{"compound": "hafnium tin oxide (HfSnO4)", "space_group": "Pmmm", "method": "a photodiode's simulation (drift-diffusion, with HSE06's gap and AMSET on r²SCAN's bands)", "photodiode bandwidth [GHz]": 6.24, "bandwidth-efficiency product [GHz]": 6.24, "saturation current density [A/cm²]": 833.0, "quantum efficiency at 193 nm [%]": 100}
{"compound": "calcium platinum silicide (CaPtSi)", "space_group": "P2_13", "method": "DFT-r2SCAN", "bulk modulus [GPa]": 92}